Computed values

| crystal | symmetry | system | functional | remark | result |
|---|---|---|---|---|---|
| CHCOH on Ru(10-11) | - | - | rev-vdW-DF2 | - | zero-point energy change on adsorption 0.06 eV; net Bader charge on the adsorbate -0.47 e; work function change on adsorption (one adsorbate per 0.93 nm²) -0.11 eV; highest harmonic wavenumber of the adsorbate 3545 cm-1 |
| bare, unpassivated amorphous InGaZnO4 | - | C atom (in CF; bonded to F, and to O and Ga of the surface) of reacted CF2 (split into CF (on Ga and O) and F (on Ga and Zn)), adsorbed at an areal density of 0.86/nm² | PBEsol ΔSCF on r2SCAN+rVV10 geometries | not checked against measurements; one small patch, and a learned potential made the glass; other products may be lower; less sure, as electrons probably drifted into a level that the hole pulls down | core-level C 1s binding-energy shift (relative to C bonded to 2 F in gaseous CF2) -3.26 eV |
| hydroxylated α-quartz SiO2(0001) (9.7 geminal silanols/nm²) | - | etch step (*O)SiF3 + MeOH(g) → *OH + SiF3(OCH3)(g) (MeOH breaking the last Si-O back bond; once the site has reacted with 1 HF), 1.44 nm² surface cell | transition-state theory on RPBE//r2SCAN+rVV10 | r2SCAN+rVV10 missed its lab check on barriers | log10 of the rate of crossing the barrier in s⁻¹ (from the gas at 1 Torr, per free site, 25 °C) -25.3; log10 of the rate of crossing the barrier in s⁻¹ (from the gas at 1 Torr, per free site, 250 °C) -14.2; log10 of the rate of crossing the barrier in s⁻¹ (from the gas at 1 Torr, per free site, 600 °C) -8.1 |
| Si | #227 | ordered alloy with Mg substituting for 1 of 16 Si atoms, cell formula Si15Mg, SG F-43m, charge 0, shear plane (111), shear direction [11-2], other σij = 0 | DFT-r2SCAN | on a coarse k-mesh that may miss the band edges | band gap (from the highest filled to the lowest empty level, so zero if the guest adds carriers, at r2SCAN's highest stress) 0.00 eV |